First-principles data

## In2Sn2Te5 [P3m1], P3m1 ordering, 21% unlike pairs
MACE-MPA-0 (machine-learned potential) results
remark: doubtful: it includes the strain energy of another functional's geometry
energy relative to the P-3m1 order with 29% unlike pairs: 1.356 meV/atom

## Ge2Sb2Se5 [P-3m1], P-3m1 ordering, 43% unlike pairs
DFT (LDA) results
remark: doubtful: it includes the strain energy of another functional's geometry
energy relative to the P-3m1 order with 29% unlike pairs: 21.17 meV/atom

## Bi2Pb2S5 [P-3m1], P-3m1 ordering, 0% unlike pairs
DFT (LDA) results
remark: doubtful: it includes the strain energy of another functional's geometry
energy relative to the P-3m1 order with 29% unlike pairs: 114.6 meV/atom